Relaxed structures from a DFT study of these cases:
- the reaction MgCl2* + DME(g) → MgCl2(DME)* (DME = 1,2-dimethoxyethane) at a top Mg atom (originally bonded to 5 O) on bare MgO(100)
- the reaction MgCl2(DME)* + 2 H* (on O) → Mg vacancy holding 2 H + MgCl2(DME)(g) (DME = 1,2-dimethoxyethane) at a top Mg atom (originally bonded to 5 O) on bare MgO(100)
- the reaction Mg* + 2 HCl(g) + DME(g) → Mg vacancy holding 2 H + MgCl2(DME)(g) (DME = 1,2-dimethoxyethane) at a top Mg atom (originally bonded to 5 O) on bare MgO(100)
- the etch reaction MgO(s) + 2 HCl(g) + DME(g) → MgCl2(DME)(g) + H2O(g) (DME = 1,2-dimethoxyethane) of bulk MgO (Fm-3m)
- a top Mg atom (originally bonded to 5 O) carrying 2 Cl (the surface has 2 H on its O atoms) on bare MgO(100)
- a top Mg atom (originally bonded to 5 O) carrying 2 Cl and 1 DME (the surface has 2 H on its O atoms; DME = 1,2-dimethoxyethane) on bare MgO(100)

They can include metastable forms and reference structures, such as a clean host or a free molecule. Learned potentials proposed many of the starting structures, and made any amorphous part.

A slab (C4Cl2H12Mg48O50), relaxed in r2SCAN+rVV10 with the first 32 atoms held:
116
Lattice="11.8655 0 0 0 11.8655 0 0 0 25" pbc="T T F"
O 1.464 1.476 6
O 4.431 1.476 6
O 7.397 1.476 6
O 10.364 1.476 6
Mg 2.948 2.96 6.04
Mg 5.915 2.96 6.04
Mg 8.881 2.96 6.04
Mg 11.847 2.96 6.04
O 1.464 4.442 6
O 4.431 4.442 6
O 7.397 4.442 6
O 10.364 4.442 6
Mg 2.948 5.926 6.04
Mg 5.915 5.926 6.04
Mg 8.881 5.926 6.04
Mg 11.847 5.926 6.04
O 1.464 7.408 6
O 4.431 7.408 6
O 7.397 7.408 6
O 10.364 7.408 6
Mg 2.948 8.892 6.04
Mg 5.915 8.892 6.04
Mg 8.881 8.892 6.04
Mg 11.847 8.892 6.04
O 1.464 10.375 6
O 4.431 10.375 6
O 7.397 10.375 6
O 10.364 10.375 6
Mg 2.948 11.859 6.04
Mg 5.915 11.859 6.04
Mg 8.881 11.859 6.04
Mg 11.847 11.859 6.04
O 2.957 0.007 8.138
Mg 1.448 1.473 8.112
Mg 4.48 1.507 8.117
Mg 10.367 1.477 8.104
O 2.955 2.955 8.143
O 5.895 2.957 8.053
O 8.895 2.964 8.118
O 11.856 2.959 8.12
Mg 1.446 4.446 8.112
Mg 4.472 4.407 8.116
Mg 10.369 4.443 8.104
O 2.948 5.917 8.131
O 8.876 5.928 8.119
O 11.851 5.938 8.107
Mg 1.457 7.418 8.102
Mg 4.437 7.401 8.129
Mg 7.399 7.401 8.119
Mg 10.358 7.41 8.108
O 2.947 8.893 8.123
O 5.914 8.89 8.125
O 8.883 8.889 8.117
O 11.845 8.892 8.113
Mg 1.461 10.368 8.104
Mg 4.442 10.388 8.137
Mg 7.398 10.382 8.121
Mg 10.36 10.372 8.106
O 11.853 11.846 8.106
O 8.882 11.852 8.112
O 5.907 0.009 8.183
Mg 7.365 1.523 8.174
Mg 7.361 4.393 8.174
O 5.905 5.912 8.168
Mg 2.806 2.959 10.149
O 1.438 1.457 10.233
O 10.388 1.451 10.197
Mg 9.009 2.974 10.169
O 1.433 4.461 10.244
O 10.387 4.471 10.193
Mg 8.903 5.932 10.178
Mg 11.825 5.93 10.177
Mg 2.866 6.01 10.183
O 1.444 7.428 10.234
O 4.425 7.406 10.247
O 7.41 7.414 10.245
O 10.365 7.414 10.237
Mg 2.953 8.895 10.201
Mg 5.915 8.889 10.207
Mg 8.883 8.889 10.198
Mg 11.836 8.893 10.192
O 1.447 10.359 10.234
O 4.425 10.379 10.247
O 7.422 10.352 10.232
O 10.37 10.371 10.236
Mg 2.872 11.784 10.192
Mg 8.906 11.843 10.163
Mg 11.834 11.855 10.174
O 7.503 1.472 10.256
Mg 11.816 2.95 10.312
O 7.452 4.449 10.288
O 4.236 4.5 10.275
Mg 5.978 5.959 10.268
Mg 6.007 11.804 10.33
O 4.238 1.461 10.357
H 4.557 4.378 11.196
H 4.546 1.461 11.288
Mg 6.677 2.902 11.369
H 9.487 1.21 12.381
O 8.788 3.098 12.431
H 1.662 3.751 12.499
O 11.702 2.872 12.643
H 8.222 5.04 12.645
Cl 5.862 0.937 12.773
Cl 5.569 4.513 12.867
H 9.943 4.713 13.048
C 9.443 2.012 13.113
C 8.915 4.353 13.124
C 1.111 3.155 13.226
H 1.648 2.228 13.453
C 10.829 2.326 13.629
H 11.243 1.384 14.017
H 8.826 1.7 13.963
H 0.989 3.739 14.144
H 8.61 4.232 14.166
H 10.783 3.027 14.471

A slab (C4Cl2H12Mg48O50), relaxed in r2SCAN+rVV10 with the first 32 atoms held:
116
Lattice="11.8655 0 0 0 11.8655 0 0 0 25" pbc="T T F"
O 1.464 1.476 6
O 4.431 1.476 6
O 7.397 1.476 6
O 10.364 1.476 6
Mg 2.948 2.96 6.04
Mg 5.915 2.96 6.04
Mg 8.881 2.96 6.04
Mg 11.847 2.96 6.04
O 1.464 4.442 6
O 4.431 4.442 6
O 7.397 4.442 6
O 10.364 4.442 6
Mg 2.948 5.926 6.04
Mg 5.915 5.926 6.04
Mg 8.881 5.926 6.04
Mg 11.847 5.926 6.04
O 1.464 7.408 6
O 4.431 7.408 6
O 7.397 7.408 6
O 10.364 7.408 6
Mg 2.948 8.892 6.04
Mg 5.915 8.892 6.04
Mg 8.881 8.892 6.04
Mg 11.847 8.892 6.04
O 1.464 10.375 6
O 4.431 10.375 6
O 7.397 10.375 6
O 10.364 10.375 6
Mg 2.948 11.859 6.04
Mg 5.915 11.859 6.04
Mg 8.881 11.859 6.04
Mg 11.847 11.859 6.04
O 5.896 2.96 8.05
O 2.951 0.002 8.132
Mg 1.456 1.463 8.097
Mg 4.478 1.512 8.119
Mg 10.35 1.459 8.105
O 2.949 2.958 8.138
O 8.899 2.963 8.12
O 11.856 2.961 8.101
Mg 4.477 4.407 8.121
Mg 10.36 4.448 8.094
Mg 1.458 4.454 8.097
O 2.95 5.917 8.131
O 8.881 5.926 8.12
O 11.849 5.934 8.107
Mg 1.459 7.419 8.102
Mg 4.44 7.398 8.132
Mg 7.397 7.401 8.121
Mg 10.361 7.413 8.105
O 2.947 8.891 8.122
O 5.915 8.891 8.126
O 8.88 8.888 8.117
O 11.847 8.888 8.108
Mg 1.458 10.364 8.102
Mg 4.441 10.387 8.133
Mg 7.407 10.394 8.136
Mg 10.35 10.38 8.12
O 11.852 11.849 8.105
O 8.879 11.859 8.14
O 5.906 0.009 8.181
Mg 7.368 1.519 8.19
Mg 7.358 4.391 8.179
O 5.909 5.91 8.179
O 1.426 1.463 10.227
O 10.412 1.48 10.211
Mg 2.799 2.958 10.153
Mg 9.002 2.957 10.166
Mg 11.839 2.962 10.158
O 1.425 4.454 10.225
O 10.397 4.451 10.214
Mg 8.912 5.934 10.173
Mg 11.831 5.93 10.179
Mg 2.867 6.005 10.185
O 1.445 7.424 10.232
O 4.425 7.405 10.246
O 7.418 7.419 10.248
O 10.369 7.405 10.235
Mg 2.954 8.892 10.201
Mg 5.912 8.892 10.201
Mg 8.889 8.891 10.187
Mg 11.838 8.89 10.187
O 1.448 10.357 10.231
O 4.423 10.38 10.248
O 10.383 10.354 10.219
Mg 2.868 11.779 10.186
Mg 11.831 11.846 10.17
O 4.224 1.443 10.298
O 7.471 1.501 10.277
O 7.484 4.448 10.291
O 4.223 4.476 10.282
Mg 5.989 5.967 10.306
O 7.404 10.352 10.253
Mg 5.993 11.826 10.3
Mg 8.91 11.857 10.325
H 4.542 1.503 11.224
H 4.542 4.414 11.209
Mg 6.687 2.959 11.413
O 8.994 0.017 12.481
H 10.478 1.387 12.542
H 8.386 5.119 12.472
O 8.553 3.096 12.696
H 7.781 10.273 12.651
Cl 5.675 1.124 12.811
Cl 5.633 4.783 12.802
C 9.718 0.993 13.22
C 8.853 4.426 13.164
H 9.936 4.565 13.195
C 8.405 10.88 13.305
C 8.86 2.122 13.732
H 9.19 10.271 13.766
H 10.208 0.507 14.073
H 7.913 1.762 14.139
H 8.405 4.582 14.146
H 7.773 11.329 14.074
H 9.413 2.638 14.519

A slab (C4Cl2H12Mg48O50), relaxed in r2SCAN+rVV10 with the first 32 atoms held:
116
Lattice="11.8655 0 0 0 11.8655 0 0 0 25" pbc="T T F"
O 1.464 1.476 6
O 4.431 1.476 6
O 7.397 1.476 6
O 10.364 1.476 6
Mg 2.948 2.96 6.04
Mg 5.915 2.96 6.04
Mg 8.881 2.96 6.04
Mg 11.847 2.96 6.04
O 1.464 4.442 6
O 4.431 4.442 6
O 7.397 4.442 6
O 10.364 4.442 6
Mg 2.948 5.926 6.04
Mg 5.915 5.926 6.04
Mg 8.881 5.926 6.04
Mg 11.847 5.926 6.04
O 1.464 7.408 6
O 4.431 7.408 6
O 7.397 7.408 6
O 10.364 7.408 6
Mg 2.948 8.892 6.04
Mg 5.915 8.892 6.04
Mg 8.881 8.892 6.04
Mg 11.847 8.892 6.04
O 1.464 10.375 6
O 4.431 10.375 6
O 7.397 10.375 6
O 10.364 10.375 6
Mg 2.948 11.859 6.04
Mg 5.915 11.859 6.04
Mg 8.881 11.859 6.04
Mg 11.847 11.859 6.04
O 5.916 2.979 8.049
O 8.877 0.007 8.132
Mg 1.479 1.468 8.123
Mg 10.361 1.463 8.11
O 8.867 2.974 8.15
O 11.842 2.96 8.121
Mg 1.48 4.43 8.127
Mg 4.472 4.396 8.136
Mg 7.347 4.406 8.107
Mg 10.365 4.442 8.114
O 2.956 5.919 8.127
O 8.872 5.911 8.14
O 11.845 5.928 8.12
Mg 1.458 7.419 8.099
Mg 4.43 7.411 8.111
Mg 7.402 7.413 8.112
Mg 10.375 7.422 8.102
O 2.934 8.884 8.1
O 5.918 8.879 8.101
O 8.897 8.886 8.103
O 11.846 8.894 8.114
Mg 1.465 10.382 8.11
Mg 4.425 10.383 8.102
Mg 7.402 10.383 8.1
Mg 10.362 10.383 8.114
O 5.921 11.849 8.14
O 2.942 11.856 8.12
O 11.842 11.856 8.115
Mg 4.48 1.507 8.192
Mg 7.329 1.511 8.193
O 2.96 2.966 8.176
O 5.922 5.916 8.176
O 1.434 1.454 10.233
O 10.37 1.47 10.243
Mg 8.938 2.903 10.165
Mg 11.856 2.955 10.197
O 1.462 4.451 10.235
Mg 11.857 5.924 10.193
Mg 2.868 5.997 10.162
Mg 8.969 6.014 10.178
O 1.451 7.425 10.234
O 7.434 7.441 10.222
O 10.389 7.426 10.239
O 4.409 7.451 10.218
Mg 2.944 8.911 10.169
Mg 5.916 8.908 10.173
Mg 8.886 8.916 10.179
Mg 11.851 8.906 10.194
O 4.411 10.322 10.177
O 7.419 10.337 10.172
O 1.457 10.368 10.233
O 10.366 10.377 10.239
Mg 5.909 11.695 10.248
Mg 2.947 11.82 10.213
Mg 8.865 11.837 10.211
Mg 11.845 11.855 10.196
O 4.402 1.385 10.263
Mg 2.892 2.867 10.303
O 10.366 4.447 10.255
O 4.397 4.638 10.303
Mg 5.921 6.083 10.279
O 7.414 1.487 10.354
O 7.515 4.583 10.369
H 7.199 4.182 11.189
H 4.416 4.318 11.225
Mg 5.76 2.044 11.55
H 8.47 1.875 12.401
O 5.892 6.057 12.514
H 4.076 6.951 12.465
Cl 5.997 0.04 12.828
Cl 3.795 3.118 12.766
O 7.052 3.254 12.893
H 7.868 5.72 12.856
H 9.13 3.428 13.04
C 8.345 2.669 13.136
C 4.749 6.556 13.223
C 6.925 5.64 13.403
H 4.265 5.759 13.791
C 6.713 4.23 13.906
H 5.058 7.373 13.883
H 8.365 2.225 14.132
H 5.668 4.059 14.165
H 6.971 6.332 14.251
H 7.335 4.044 14.783

A slab (C4Cl2H12Mg48O50), relaxed in r2SCAN+rVV10 with the first 32 atoms held:
116
Lattice="11.8655 0 0 0 11.8655 0 0 0 25" pbc="T T F"
O 1.464 1.476 6
O 4.431 1.476 6
O 7.397 1.476 6
O 10.364 1.476 6
Mg 2.948 2.96 6.04
Mg 5.915 2.96 6.04
Mg 8.881 2.96 6.04
Mg 11.847 2.96 6.04
O 1.464 4.442 6
O 4.431 4.442 6
O 7.397 4.442 6
O 10.364 4.442 6
Mg 2.948 5.926 6.04
Mg 5.915 5.926 6.04
Mg 8.881 5.926 6.04
Mg 11.847 5.926 6.04
O 1.464 7.408 6
O 4.431 7.408 6
O 7.397 7.408 6
O 10.364 7.408 6
Mg 2.948 8.892 6.04
Mg 5.915 8.892 6.04
Mg 8.881 8.892 6.04
Mg 11.847 8.892 6.04
O 1.464 10.375 6
O 4.431 10.375 6
O 7.397 10.375 6
O 10.364 10.375 6
Mg 2.948 11.859 6.04
Mg 5.915 11.859 6.04
Mg 8.881 11.859 6.04
Mg 11.847 11.859 6.04
O 5.928 2.959 8.047
O 8.88 -0.001 8.129
Mg 1.473 1.452 8.096
Mg 7.351 1.514 8.123
Mg 10.37 1.463 8.095
O 2.932 2.963 8.094
O 8.883 2.96 8.132
O 11.84 2.96 8.097
Mg 7.351 4.404 8.125
Mg 1.463 4.458 8.086
Mg 10.368 4.455 8.095
O 2.949 5.923 8.129
O 8.878 5.918 8.131
O 11.845 5.935 8.107
Mg 1.471 7.412 8.112
Mg 4.429 7.399 8.128
Mg 7.388 7.396 8.136
Mg 10.369 7.419 8.104
O 2.946 8.891 8.121
O 5.913 8.891 8.126
O 8.882 8.891 8.123
O 11.851 8.891 8.114
Mg 1.481 10.381 8.124
Mg 4.422 10.397 8.14
Mg 7.387 10.387 8.135
Mg 10.37 10.363 8.102
O 11.844 11.848 8.106
O 2.95 11.862 8.144
O 5.919 0.012 8.187
Mg 4.466 1.514 8.188
Mg 4.475 4.396 8.176
O 5.916 5.906 8.188
Mg 2.839 2.971 10.072
Mg 9.031 2.957 10.147
O 1.42 1.484 10.201
O 10.405 1.464 10.225
Mg 11.852 2.964 10.152
O 1.43 4.442 10.207
O 10.405 4.454 10.221
Mg 2.917 5.925 10.213
Mg 11.862 5.928 10.182
Mg 8.959 6.004 10.189
O 1.459 7.405 10.24
O 4.41 7.42 10.249
O 7.405 7.405 10.247
O 10.383 7.424 10.234
Mg 2.941 8.888 10.188
Mg 5.919 8.891 10.201
Mg 8.874 8.892 10.202
Mg 11.856 8.891 10.192
O 1.451 10.363 10.244
O 7.407 10.378 10.247
O 10.382 10.358 10.232
Mg 8.96 11.778 10.186
Mg 11.861 11.851 10.172
O 7.611 1.441 10.265
O 4.329 1.513 10.313
O 4.316 4.42 10.321
O 7.614 4.471 10.277
Mg 5.832 5.963 10.327
O 4.426 10.358 10.253
Mg 5.842 11.829 10.316
Mg 2.917 -0.001 10.351
H 7.275 1.529 11.182
H 7.264 4.388 11.187
Mg 5.049 2.946 11.542
H 1.888 2.308 12.129
H 3.92 10.057 12.492
O 2.952 11.828 12.629
Cl 6.233 1.095 12.796
Cl 6.151 4.886 12.762
C 2.262 2.22 13.149
O 3.561 2.813 13.189
C 3.257 10.556 13.196
H 2.343 9.971 13.349
H 1.152 0.454 13.542
C 2.209 0.763 13.537
H 1.594 2.78 13.816
H 3.777 10.689 14.149
H 2.6 0.607 14.548
C 4.054 2.925 14.532
H 4.952 3.532 14.492
H 4.302 1.943 14.936
H 3.297 3.415 15.152
